Computed values

the aqueous cleavage of the Si-Si bond of SiH2(SiH3)-SiH3 (a cluster model of silicon) by HF2⁻, 6 further explicit waters, etchant at 1 mol/L, associative path by ωB97M-V/SMD//B3LYP-D4 (remark: this method missed its lab check; in ωB97M-V/SMD it lies below a neighboring minimum, so is no barrier from that side) → ΔG$_{TS4}$ relative to the sum of the isolated reactants (transfer of 2 H, T = 25 °C) 97.5 kJ/mol
Pt (Fm-3m), P trapped at a vacancy, P next to 8 Pt, including the vacancy's formation, P taken from PH3 with release of H2 by PBEsol on rescaled r2SCAN geometries (remark: not checked against measurements; run without spin, though r2SCAN would give the crystal moments) → solution energy E$_{sol}$ excluding zero-point energy -0.11 eV, solution energy with zero-point vibrational energy (ZPVE) evaluated at the r2SCAN level -0.31 eV